{"compound": "B1 AlN(0 0 1) slab", "system": "4.0 Å film", "method": "rSCAN", "ionization potential [eV]": 5.15, "observed": "AlN (P63mc): ionisation energy = 9.5 eV (air-exposed epitaxial film, unchanged after sputter and anneal, synchrotron ARUPS)"}
{"compound": "NaCl-type YSb(0 0 1) slab", "system": "12.4 Å film", "method": "PBE", "surface energy [J/m²]": 0.53}
{"compound": "AlGaN2", "space_group": "P-4m2", "system": "(100) surface, 11.0 Å film", "method": "r2SCAN+D3(BJ)", "surface energy [J/m²]": 2.52}
{"compound": "Rh2O3(II)-type In₂O₃(0 1 0) slab", "system": "11.0 Å film", "method": "PBE0@PBE", "electron affinity [eV]": 5.72, "observed": "In2O3 (Ia-3): electron affinity = 4.5 eV"}
{"compound": "cubic BAs", "method": "LDA", "remark": "doubtful: it includes the strain energy of another functional's geometry", "formation energy [eV per atom]": -0.03}
{"compound": "AuCuIn₂(10-10) slab", "space_group": "P-3m1", "system": "10.9 Å film", "method": "AM05", "remark": "doubtful: it includes the strain energy of another functional's geometry", "surface energy [J/m²]": 0.91}
{"compound": "CuPt-ordered InGaSb₂", "method": "PBE", "volume [Å³ per atom]": 33.3}
{"compound": "orthorhombic NiGe", "space_group": "Pnma", "system": "(001) surface, 11.5 Å film", "method": "r2SCAN+rVV10", "computed band gap [eV]": 0.00}